{"compound": "YLiCl₄", "space_group": "C2/m, monoclinic", "system": "+1% uniaxial strain parallel to [010]", "method": "PET-OMat-S+D3(BJ) (machine-learned potential)", "volume [Å³/atom]": 24.7}
{"compound": "InAgAu₄", "space_group": "C2/m, monoclinic", "system": "+0.8% uniaxial strain parallel to [001]", "method": "PBEsol", "volume [Å³/atom]": 17.5}
{"compound": "CdMgS₂", "space_group": "I4₁/amd, tetragonal", "method": "HSE06", "remark": "doubtful: it includes the strain energy of another functional's geometry", "formation energy [eV/atom]": -1.07}
{"compound": "ZnCdRb₂F₆", "space_group": "Fm3̄m, cubic", "method": "PBEsol+D3", "volume [Å³/atom]": 15.2}